Calculated properties

monoclinic hafnium dioxide (space group P21/c), Ba-for-Hf substitution adjacent to a F-for-O substitution, on the O site with 3 Hf neighbours at a mean 2.08 Å, net spin 1 μB at charge 0 and 0 μB at charge -1 by HSE06 (remark: one charge is never the lowest (negative U); the host also self-traps holes; such energies were too low in their lab check) -> vertical emission energy if radiative (hole capture at charge -1) 0.16 eV, vertical photoionization energy (hole release from charge 0) 2.99 eV
diamond cubic Si (space group Fd-3m), Au on Si's site next to interstitial Li, net spin 2 μB at charge 0 and 1 μB at charge -1 by DD-r²SCAN (remark: the spin is unsure; such values missed their lab check) -> vertical emission energy if radiative (electron capture at charge 0) 0.31 eV, vertical photoionization energy (electron release from charge -1) 0.52 eV, vertical emission energy if radiative (hole capture at charge -1) 0.63 eV, vertical photoionization energy (hole release from charge 0) 0.84 eV
Si2N2O (space group Cmc21), F on O's site, net spin 1 μB at charge 0 and 0 μB at charge -1, in a metastable form at charge 0 by r2SCAN (remark: one charge is never the lowest (negative U); it has rearranged away from the named sites; such energies were too low in their lab check) -> vertical emission energy if radiative (electron capture at charge 0) 0.10 eV, vertical photoionization energy (electron release from charge -1) 5.12 eV, vertical emission energy if radiative (hole capture at charge -1) 0.50 eV, vertical photoionization energy (hole release from charge 0) 5.53 eV
α-quartz silicon dioxide (space group P3221), C-for-O substitution adjacent to the Cu interstitial, net spin 1 μB at charge 0 and 0 μB at charge -1, in a metastable form at charge 0 by HSE06 (remark: such energies were too low in their lab check) -> vertical emission energy if radiative (electron capture at charge 0) 2.19 eV, vertical photoionization energy (electron release from charge -1) 4.78 eV, vertical emission energy if radiative (hole capture at charge -1) 3.04 eV, vertical photoionization energy (hole release from charge 0) 5.64 eV